Calculated properties

* cubic SnTe: DFT (PBEsol) ρ_calc 6.569 g/cm³, mean nearest-neighbor separation 3.146 Å, a 6.292 Å, average nearest-neighbor distance at the 6-coordinate Sn site 3.146 Å; vs lab value: density = 6.51 g/cm³ (NaCl structure), a = 6.298 Å (cubic)
* Cu3Au-type TiPt3, under biaxial strain of +0.5% in the (110) plane: WC computed energy gap 0.00 eV
* YMg3Si2 [P6/mmm, No. 191]: DFT (PBE) computed energy gap 0.00 eV
* Ti2SnCN2 [P3m1, No. 156]: MACE-MPA-0 (machine-learned potential) Hill-averaged shear modulus GH 77.62 GPa, Young's modulus E in the Hill approximation 206.0 GPa, C11 373.1 GPa, C12 163.7 GPa, C13 110.4 GPa, C33 296.4 GPa